DFT results

1. AgCs2Cl (space group P4/mmm, tetragonal): DFT (PBEsol) elastic stiffness coefficient c13 8.40 GPa, elastic stiffness coefficient c33 28.34 GPa, elastic stiffness coefficient c44 9.18 GPa, Poisson's ratio (Hill) 0.238, isotropic aggregate VP 2.361 km s⁻¹, aggregate shear-wave velocity VS 1.383 km s⁻¹